## Li$_{2}$B$_{12}$H$_{12}$ [Fm$\bar{3}$]
hybrid DFT (HSE06) results
calculated band gap: 6.61 eV

## CsNa$_{2}$Sb [Pmmn]
r2SCAN+rVV10 results
calculated band gap: 0.87 eV

## Sr2AuSb [Fm-3m]
hybrid DFT (HSE06) results
calculated band gap: 0.83 eV

## Ni$_{4}$Ta$_{2}$O$_{9}$ [Pbcn]
DFT (r2SCAN) results
calculated band gap: 2.17 eV